Computed values

a-GaZnO (Ga:Zn = 5:1), O atom (neighbours Ga at 1.79 Å (which has 4 O), Ga at 1.96 Å (5 O), Zn at 1.97 Å (4 O)), quenched structure 8, no defects, broadening of 1 eV, energy axis shifted so the ZnO peak matches experiment / r2SCAN with half a core hole (remark: such values missed their lab check; a learned potential made the glass) / leading-edge position of the O K-edge XAS at σ_abs = 0.25 Mb: 532.53 eV / absorption-weighted mean photon energy ⟨E⟩ at the O K edge from 528 to 548 eV: 538.99 eV / photon energy of the 1st of 3 absorption maxima at the oxygen K edge: 535.5 eV / hν at the 2nd of 3 O K-edge absorption maxima: 538.6 eV / O K-edge XAS peak energy E_peak (3rd of 3): 541.6 eV
a-InZnO (In:Zn = 1:2), O atom (of a hydroxyl; neighbours Zn at 1.99 Å (which has 4 O), Zn at 2.13 Å (4 O), In at 2.29 Å (6 O); H at 0.989 Å; 0.99 Å from the defect) at interstitial H (charge +1; as a hydroxyl; nearest metals Zn at 2.5 Å, Zn at 2.5 Å, In at 2.7 Å, In at 2.9 Å and Zn at 3.1 Å), convolved with a 1 eV broadening function, energies calibrated on the observed peak of ZnO / r2SCAN with half a core hole (remark: such values missed their lab check; a learned potential made the glass; includes a lasting rearrangement of the glass) / leading-edge position of the O K-edge XAS at σ_abs = 0.25 Mb: 533.68 eV / absorption-weighted mean photon energy ⟨E⟩ at the O K edge from 528 to 548 eV: 539.91 eV / photon energy of the 1st of 3 absorption maxima at the oxygen K edge: 535.6 eV / hν at the 2nd of 3 O K-edge absorption maxima: 539.4 eV / O K-edge XAS peak energy E_peak (3rd of 3): 545.5 eV
a-InGaZnO4 at a low density of 5.24 g/cm³, O atom (neighbours Zn at 1.89 Å (which has 4 O), Zn at 1.99 Å (4 O), In at 2.08 Å (5 O)), quenched structure 6, no defects, broadening of 1 eV, energy axis shifted so the ZnO peak matches experiment / LAK with a full core hole on r2SCAN geometries (remark: such values missed their lab check; a learned potential made the glass) / leading-edge position of the O K-edge XAS at σ_abs = 0.25 Mb: 531.07 eV / absorption-weighted mean photon energy ⟨E⟩ at the O K edge from 528 to 548 eV: 538.42 eV / photon energy of the 1st of 2 absorption maxima at the oxygen K edge: 533.6 eV / hν at the 2nd of 2 O K-edge absorption maxima: 541.1 eV
a-InZnO (In:Zn = 5:1), O atom (neighbours In at 2.05 Å (which has 4 O), In at 2.07 Å (5 O), In at 2.11 Å (5 O); 2.75 Å from the defect) at an O vacancy (charge 0; the missing O was bonded to 3 In; nearest metals In at 1.9 Å, In at 2.5 Å, In at 2.5 Å, In at 3.1 Å and In at 3.3 Å), convolved with a 1 eV broadening function, energies calibrated on the observed peak of ZnO / r2SCAN with half a core hole (remark: such values missed their lab check; a learned potential made the glass; it may ionize in a larger cell) / leading-edge position of the O K-edge XAS at σ_abs = 0.25 Mb: 531.33 eV / absorption-weighted mean photon energy ⟨E⟩ at the O K edge from 528 to 548 eV: 538.42 eV / photon energy of the 1st of 5 absorption maxima at the oxygen K edge: 533.6 eV / hν at the 2nd of 5 O K-edge absorption maxima: 536.0 eV / O K-edge XAS peak energy E_peak (3rd of 5): 538.4 eV / 4th peak energy in O K-XANES (of 5 peaks): 539.8 eV